transition-state theory on RPBE with r2SCAN+rVV10's prefactor run on isolated Mo_ad on Cu(111) (biaxial tension, ε = 3%) (remark: not checked against measurements; only a scale, as the barrier is under 3 kT) finished: rate per path of hopping in the easiest direction (25 °C) = 6.4e+11 s⁻¹, rate per path of hopping in the easiest direction (100 °C) = 7.4e+11 s⁻¹, rate per path of hopping in the easiest direction (250 °C) = 8.6e+11 s⁻¹, rate per path of hopping in the easiest direction (400 °C) = 9.4e+11 s⁻¹
transition-state theory on r2SCAN+rVV10 run on single Rh adatom on 2 ML pseudomorphic Cu/Rh(111) (remark: not checked against measurements; the program warned about an electronic state; the slab's magnetism may be an artefact; the added element's arrangement is assumed; the prefactor is assumed, and may be tenfold off; only a scale, as the barrier is under 3 kT) finished: rate per path of hopping in the easiest direction (250 °C) = 8e+11 s⁻¹, rate per path of hopping in the easiest direction (400 °C) = 1.8e+12 s⁻¹
transition-state theory on PBEsol with r2SCAN+rVV10's prefactor run on a single Ru adatom on W(110) with Ga in a quarter of its top layer (remark: not checked against measurements; the added element's arrangement is assumed) finished: rate per path of hopping in the easiest direction (25 °C) = 4.4e-09 s⁻¹, rate per path of hopping in the easiest direction (100 °C) = 5.9e-05 s⁻¹, rate per path of hopping in the easiest direction (250 °C) = 3.0 s⁻¹, rate per path of hopping in the easiest direction (400 °C) = 1200 s⁻¹
transition-state theory on RPBE with r2SCAN+rVV10's prefactor run on single Ag adatom on Ag(111) with 3% in-plane biaxial compression (remark: not checked against measurements; only a scale, as the barrier is under 3 kT) finished: rate per path of hopping in the easiest direction (25 °C) = 2.7e+11 s⁻¹, rate per path of hopping in the easiest direction (100 °C) = 3.7e+11 s⁻¹, rate per path of hopping in the easiest direction (250 °C) = 5.3e+11 s⁻¹, rate per path of hopping in the easiest direction (400 °C) = 6.4e+11 s⁻¹
transition-state theory on RPBE with r2SCAN+rVV10's prefactor run on Mo adatom on Ir(100) (remark: the same calculation in r2SCAN+rVV10 missed its lab check on barriers) finished: rate per path of hopping in the easiest direction (25 °C) = 2.6e-09 s⁻¹, rate per path of hopping in the easiest direction (100 °C) = 4.6e-05 s⁻¹, rate per path of hopping in the easiest direction (250 °C) = 3.2 s⁻¹, rate per path of hopping in the easiest direction (400 °C) = 1600 s⁻¹
transition-state theory on r2SCAN+rVV10 with RPBE's prefactor run on Ti adatom on Co(0001) (remark: this method missed its lab check on barriers; only a scale, as the barrier is under 3 kT) finished: rate per path of hopping in the easiest direction (250 °C) = 2.2e+11 s⁻¹, rate per path of hopping in the easiest direction (400 °C) = 4e+11 s⁻¹
transition-state theory on PBEsol with r2SCAN+rVV10's prefactor run on single Pt adatom on a (1×1) Pt monolayer on Ru(0001) (remark: not checked against measurements; the added element's arrangement is assumed) finished: rate per path of hopping in the easiest direction (25 °C) = 1.3e+09 s⁻¹, rate per path of hopping in the easiest direction (100 °C) = 5.2e+09 s⁻¹, rate per path of hopping in the easiest direction (250 °C) = 2.6e+10 s⁻¹, rate per path of hopping in the easiest direction (400 °C) = 6.5e+10 s⁻¹
transition-state theory on PBEsol with r2SCAN+rVV10's prefactor run on W adatom on Pt(111) (remark: the same calculation in r2SCAN+rVV10 missed its lab check on barriers) finished: rate per path of hopping in the easiest direction (25 °C) = 370000 s⁻¹, rate per path of hopping in the easiest direction (100 °C) = 9.7e+06 s⁻¹, rate per path of hopping in the easiest direction (250 °C) = 4.1e+08 s⁻¹, rate per path of hopping in the easiest direction (400 °C) = 3.2e+09 s⁻¹
transition-state theory on r2SCAN+rVV10 run on single H adatom on clean TiN(100) (remark: this method missed its lab check on barriers; the program warned about an electronic state) finished: rate per path of hopping in the easiest direction (25 °C) = 6400 s⁻¹, rate per path of hopping in the easiest direction (100 °C) = 450000 s⁻¹, rate per path of hopping in the easiest direction (250 °C) = 5.9e+07 s⁻¹, rate per path of hopping in the easiest direction (400 °C) = 8.9e+08 s⁻¹
transition-state theory on r2SCAN+rVV10 run on single Mo adatom on Mo(110) with 25% of the surface-layer atoms replaced by Zr (remark: not checked against measurements; the added element's arrangement is assumed) finished: rate per path of hopping in the easiest direction (25 °C) = 2.2e-19 s⁻¹, rate per path of hopping in the easiest direction (100 °C) = 4.8e-13 s⁻¹, rate per path of hopping in the easiest direction (250 °C) = 8.2e-06 s⁻¹, rate per path of hopping in the easiest direction (400 °C) = 0.084 s⁻¹
transition-state theory on RPBE with r2SCAN+rVV10's prefactor run on isolated Ir_ad on Ta(110) (biaxial tension, ε = 3%) (remark: not checked against measurements) finished: rate per path of hopping in the easiest direction (25 °C) = 0.062 s⁻¹, rate per path of hopping in the easiest direction (100 °C) = 29 s⁻¹, rate per path of hopping in the easiest direction (250 °C) = 31000 s⁻¹, rate per path of hopping in the easiest direction (400 °C) = 1.5e+06 s⁻¹
transition-state theory on RPBE with r2SCAN+rVV10's prefactor run on single Al adatom on clean NiAl(110) (remark: the same calculation in r2SCAN+rVV10 missed its lab check on barriers; the prefactor is assumed, and may be tenfold off) finished: rate per path of hopping in the easiest direction (25 °C) = 3.5e+08 s⁻¹, rate per path of hopping in the easiest direction (100 °C) = 2.3e+09 s⁻¹, rate per path of hopping in the easiest direction (250 °C) = 2e+10 s⁻¹, rate per path of hopping in the easiest direction (400 °C) = 6.4e+10 s⁻¹